Simulation summary

According to HSE06 hybrid DFT, orthorhombic K2HfH4F2 (Amm2) (remark: doubtful: it includes the strain energy of another functional's geometry) has a mixing energy relative to K2HfH6 and K2HfF6 in the P-62m structure of -2.837 meV/atom.